- hafnium germanide (HfGe) (Cmcm, #63), single gallium impurity atom: DFT-r2SCAN heat of solution of Ga -0.30 eV, heat of solution of Ga at saturation 0.00 eV, change of volume by one atom of Ga 0.2 Å³, excess of the heat at saturation over that from the element 0.29 eV
- YFe2Si3 (P-3m1), dilute Ga solute: DFT-PBEsol heat of solution of Ga -0.14 eV, heat of solution of Ga at saturation 0.33 eV, change of volume by one atom of Ga 3.2 Å³, excess of the heat at saturation over that from the element 0.47 eV
- yttrium germanide (YGe) (Cmcm, #63), single gallium impurity atom: DFT-r2SCAN heat of solution of Ga -0.25 eV, heat of solution of Ga at saturation 0.21 eV, change of volume by one atom of Ga 2.1 Å³, excess of the heat at saturation over that from the element 0.46 eV
- yttrium cobalt silicide (YCoSi2) (P6_3/mmc, #194), single gallium impurity atom: DFT-r2SCAN heat of solution of Ga -0.24 eV, heat of solution of Ga at saturation 0.32 eV, change of volume by one atom of Ga 3.2 Å³, excess of the heat at saturation over that from the element 0.56 eV
- ThGe3 (Cmcm), dilute Ga solute: DFT-r2SCAN heat of solution of Ga -0.07 eV, heat of solution of Ga at saturation 0.04 eV, change of volume by one atom of Ga 2.4 Å³, excess of the heat at saturation over that from the element 0.10 eV
- zirconium monogermanide (Fm-3m, #225), single gallium impurity atom: DFT-r2SCAN heat of solution of Ga 0.48 eV, heat of solution of Ga at saturation 0.82 eV, change of volume by one atom of Ga -0.3 Å³, excess of the heat at saturation over that from the element 0.34 eV
- yttrium cobalt silicide (YCo2Si3) (P-3m1, #164), single gallium impurity atom: DFT-r2SCAN heat of solution of Ga 0.15 eV, heat of solution of Ga at saturation 0.41 eV, change of volume by one atom of Ga 3.1 Å³, excess of the heat at saturation over that from the element 0.26 eV
- aluminum germanide (AlGe2) (I4_1/amd, #141), single gallium impurity atom: DFT-r2SCAN heat of solution of Ga -0.12 eV, heat of solution of Ga at saturation -0.12 eV, change of volume by one atom of Ga -1.5 Å³, excess of the heat at saturation over that from the element 0.00 eV
- scandium monogermanide (Cmcm, #63), single gallium impurity atom: DFT-r2SCAN heat of solution of Ga 0.16 eV, heat of solution of Ga at saturation 0.40 eV, change of volume by one atom of Ga 2.1 Å³, excess of the heat at saturation over that from the element 0.24 eV